DFT results

## Ti2GaGe3, (010) film, about 11 Å thick (on the ordered crystal's own axes), with Nb for the outermost Ti
DFT (r2SCAN) results
near-Fermi-level density of states (DOS, window half-width ≈ 0.2 eV): 0.501 states/eV per atom

## TiTaIr2 (space group P4/mmm), (110) face, 4.1-Å-thick slab
DFT (PBEsol) results
near-Fermi-level density of states (DOS, window half-width ≈ 0.2 eV): 1.067 states/eV per atom

## SrRhIrGe2 (space group F222)
DFT (r2SCAN) results
near-Fermi-level density of states (DOS, window half-width ≈ 0.4 eV): 0.282 states/eV per atom

## Cd2In2O5 (space group R3m), (11-20) face, 5.3-Å-thick slab
MACE-MPA-0 (machine-learned potential) results
surface energy γ: 0.84 J/m^2

## InSbS3 (space group C2/m), 2D sheet, layer number N = 1
HISS results
remark: doubtful: the result may have an error that comes from the set-up or the analysis
effective mass of electrons: 0.33 m_0

## CrMn3Te8 (space group R-3m)
DFT (LDA) results
net magnetization: 0.96 μB/atom

## Ag2HgSiSSe3 (space group Cm), Br incorporated on the S sublattice, substituted fraction x = 1/4
DFT (r2SCAN) results
substitution energy E_sub: 0.51 eV

## Ta7Cr6, film, in (10-11) orientation,, ca. 8 Å thick
DFT (PBEsol) results
work function φ: 4.21 eV

## SiTe (space group Cmc21), 2D sheet, 2-layer stack
r2SCAN+D3(BJ) results
IP: 4.65 eV

## CdS (space group Pmmn), (010) face, 19.1-Å-thick slab
hybrid DFT (HSE06) results
CBM depth below vacuum: 4.14 eV
measured: CdS (P63mc): electron affinity = 4.5 eV (n-type)

## VW4CN4 (space group P3m1)
optB88-vdW results
near-Fermi-level density of states (DOS, window half-width ≈ 0.4 eV): 0.416 states/eV per atom

## Ca5GaGe2 (space group I4/mcm), Sn substituting for Ga, 1 in 4
DFT (PBEsol) results
substitution energy E_sub: -1.19 eV